Calculated properties

solid Cu(C10H12NO)2 (C10H12NO has SMILES CC(C)N=c1cccccc1[O-]), molecules packed in space group P41212, Z(primitive) = 4
functional: rev-vdW-DF2
average length of the Cu–O bonds: 1.965 angstrom
average length of the Cu–N bonds: 1.928 angstrom
shortest intermolecular nitrogen–hydrogen contact distance: 2.61 angstrom
shortest intermolecular carbon–hydrogen contact distance: 2.75 angstrom
min. intermol. C-C dist.: 3.41 angstrom
shortest intermolecular copper–carbon contact distance: 3.81 angstrom